single Nb atom on freestanding pristine monolayer WSe2 in the 1H phase was studied in RPBE on r2SCAN+rVV10 geometries (remark: the same calculation in r2SCAN+rVV10 missed its lab check; a lower state that displaces an atom of the sheet isn't counted), where its binding energy at the most stable site, relative to the free atom (positive = bound) equals 1.23 eV.
Within DFT-HSE06, a near-interface arsenic vacancy at the Al2O3/In0.5Ga0.5As(001) interface with cation termination (Al2O3 on the lower cation-terminated (001) side of In0.5Ga0.5As, interface 2, site 4.8 Å into the In0.5Ga0.5As with a coordination shell of 2 Ga and 2 In) (remark: one site in one model; this method missed its lab check) is found to have a Fermi contact coupling of 115In at the atom carrying the most spin, charge state +2 of 1758.0 MHz.